First-principles data

| compound | symmetry | method | refractive index by PBEsol's electronic permittivity | lowest phonon that joins the band edges [meV] |
|---|---|---|---|---|
| ordered W₀.₅Mo₀.₅O₃ | Pm, no. 6 | PBEsol | 2.37 | 10.2 |
| SrPbB₂O₆ | R3̄, no. 148 | PBEsol | 1.98 | 8.1 |